Computed values

SCAN run on cubic PdAl (#198), shear strain of +0.75% between the [110] and [001] directions finished: density of states within about 0.2 eV of the Fermi level = 0.252 states/eV per atom